Computed values

According to r2SCAN meta-GGA, the (10-10) PtPd3Te8 surface [P-3m1] (7.0 Å thick) has a calculated band gap of 0.00 eV.
According to r2SCAN+D3(BJ), the (010) ordered Mg0.5Zn0.5Se0.75Te0.25 surface [Cm] (8.3 Å thick) has a calculated band gap of 2.83 eV.
Experiment gives bulk K2CdSnS4 (monoclinic) a band gap of 2.2 eV. At the HSE06 hybrid DFT level, the (100) K2CdSnS4 surface [C2] (10.6 Å thick) shows a calculated band gap of 2.91 eV.
At the MS-PBEl level, the (10-10) Sc2C surface [P-3m1] (5.7 Å thick) shows a calculated band gap of 0.00 eV.